Benchmark for Chevrel phase LiMo6S8

Band gap: calculated: GFN1-xTB (tight binding) 0.00 eV; PBEsol 0.00 eV; LDA 0.00 eV; r2SCAN 0.00 eV; LDA (VWN) 0.00 eV; PBE 0.00 eV | lab: 0 eV (a metal, no gap)